Calculated properties

L12 FeNi3 [Pm-3m], +1.5% uniaxial strain along [001], other dimensions held by WC => N(EF) 0.770 states/eV per atom, spin polarization near EF -60.99 %, maximum local spin moment 2.859 Bohr magnetons; vs measured: unstrained Fe0.25Ni0.75 (Pm-3m): ordered moment = 3.1 μB (single crystal, for Fe, 300 K, atomically ordered, neutron scattering)
FeIr3Sn4 [R3], +2.4% biaxial strain in the (0001) plane by r²SCAN (remark: not the ground state) => N(EF) 0.467 states/eV per atom, spin polarization near EF -42.90 %, maximum local spin moment 2.307 Bohr magnetons
SrCuNiAs2 [I-4m2], +3% axial strain in the [100] direction by DFT-LDA => N(EF) 0.345 states/eV per atom
Si2GeC [P63mc], +1.5% isotropic strain within the (0001) plane by r2SCAN+SOC => N(EF) 0.156 states/eV per atom
Ca2TiMoO6 [P4/mmm] by WC => N(EF) 0.235 states/eV per atom
IrSe2 [P-3m1] by DFT-LDA => N(EF) 0.575 states/eV per atom, mean Fermi velocity ⟨vF⟩ 4.660 10⁵ m/s
ZnCdO2 [P4/mmm] by rVV10 => N(EF) 0.059 states/eV per atom
SnReS3Se [P3m1] by DFT-LDA => N(EF) 0.403 states/eV per atom, spin polarization near EF 80.32 %, maximum local spin moment 0.833 Bohr magnetons
ZrNbN2 [I41/amd] by DFT-LDA => N(EF) 0.413 states/eV per atom, energy difference ΔE with respect to the P3m1 phase -498.3 meV/atom
MoWSb2 [P-3m1], lattice parameters set to CrWSb2 values by GGA-PBE (remark: doubtful) => N(EF) 0.833 states/eV per atom
Mn2PI [P3m1] by DFT-LDA => N(EF) 0.594 states/eV per atom, mean Fermi velocity ⟨vF⟩ 1.706 10⁵ m/s, maximum local spin moment 3.476 Bohr magnetons
Mn6AuGaC2 [P4/mmm], +1% biaxial strain in the (100) plane by PW91 => N(EF) 0.652 states/eV per atom, spin polarization near EF -40.58 %, maximum local spin moment 3.136 Bohr magnetons
PtZnSn2 [P-3m1] by r²SCAN => N(EF) 0.340 states/eV per atom, mean Fermi velocity ⟨vF⟩ 10.28 10⁵ m/s
PtMoSe3Te [P3m1] by PBE+D3(BJ) => N(EF) 0.443 states/eV per atom
SnGe [P63mc] by WC => N(EF) 0.028 states/eV per atom
simple cubic Sb by GGA-PBE => N(EF) 0.492 states/eV per atom, mean Fermi velocity ⟨vF⟩ 15.90 10⁵ m/s